Simulation summary

scandium thiophosphate (No. 2) by PET-OMAD-S+D3(BJ) (machine-learned potential) => ΔHf -1.09 eV per atom
TiRhPtZn (No. 119), Mn-on-Rh substitution, 20% Mn substitution by GGA-PBEsol => N(E) within ~0.4 eV of EF 0.461 states/eV per atom, DOS spin polarization near EF -19.28 %, total magnetic moment per cell 1.943 μ_B, max. atomic spin moment ms 2.428 μ_B